a regular Hf atom (as a self-trapping site) near the interface of amorphous HfO2 on amorphous SiO2, 0.9 Å into the amorphous HfO2 from interface 2, at a site bonded to 5 O / r²SCAN (remark: one site in one model; shallow levels aren't counted) / stable defect charge from VBM to CBM of amorphous HfO2 0.00 e